InPaGe2O8 (#119) by r2SCAN => electron DOS effective mass 5.2 m_0, effective density of states in the conduction band at 300 K 3e+20 cm^-3, energy offset of the second conduction band from the first 0.11 eV, hole effective mass 2.5 m_0, hole density-of-states effective mass 7.3 m_0, effective valence band density of states (300 K) 4.9e+20 cm^-3
LaPd4Au (F-43m) by r2SCAN => average volume per atom 18.3 Å³ per atom